Calculated properties

- aluminum (space group Fm-3m, cubic), stretched along [111] with all other stress components relaxed to a constant 2 GPa hydrostatic tension, stress and strain in excess of their hydrostatic values: r²SCAN lateral strain in the [1-10] direction at 1% elongation -0.3 %, lateral strain in the [1-10] direction at 2.5% elongation -0.6 %, lateral strain in the [1-10] direction at 5% elongation -1.2 %, lateral strain in the [1-10] direction at 7.5% elongation -1.6 %, lateral strain in the [1-10] direction at 10% elongation -2.0 %, lateral strain in the [1-10] direction at 12.5% elongation -2.3 %